Crystal, System, Functional, Remark, Shortest Cu–Cu bond [Å], Maximum bond distance r_max(Cu–Cu) [Å], Copper–bromine bond distance to the adsorbate [Å]
bare Cu(111) surface, "surface Cu atom (bonded to 9 Cu, and to Br of the adsorbate; level with the adsorbate-free surface's top heavy atom; one of 3 alike) beside reacted SiH2Br2 (split into BrH2Si (on Cu) and Br (on Cu)), at a coverage of 1.14/nm²", r2SCAN+rVV10, other products may be lower, 2.48, 2.59, 2.53